Computed values

- TlBaLiSb2 (space group I-4m2, #119): MACE-MPA-0 (machine-learned potential) lowest zone-centre optic mode frequency (negative when imaginary) 36.80 cm⁻¹
- CdHf5 (space group P4/mmm, #123), +1% uniaxial strain along [100]: r²SCAN+SOC mean atomic volume 22.0 Å³/atom
- Ni2CoFe (space group P4/mmm, #123): MACE-MPA-0 (machine-learned potential) bulk modulus B_0 199 GPa
- MnPb2 (space group I4/mcm), +4.5% shear strain between [110] and [001]: MACE-MPA-0 (machine-learned potential) (remark: without LO-TO splitting) highest optical phonon frequency at Γ 114 cm⁻¹
- PbSnS2 (space group R-3m, #166): MACE-MPA-0 (machine-learned potential) mean atomic volume 26.2 Å³/atom
- Ba2TlTaO6 (space group Fm-3m), -0.8% uniaxial strain along [001]: r²SCANh calculated E_g 3.82 eV
- Ag3RhHf2 (space group P4mm, #99): r²SCAN lowest zone-centre optic mode frequency (negative when imaginary) 75.70 cm⁻¹
- Zn2Hg3Se5 (space group Imm2, #44): HSE calculated minimum direct band gap 0.631 eV
- PtTe5 (space group P2/m, #10): GGA-PBEsol Debye temperature from elastic constants 187.7 K
- RbKAuP (space group P21/m): DFT-LDA electron band mass 0.24 mₑ
- Al5AsSb4 (space group R3m), at 3 GPa: HSE volume change -4.519 %
- Ta2BaAs2O11 (space group R-3m, #166): GGA-PBEsol calculated E_g 2.78 eV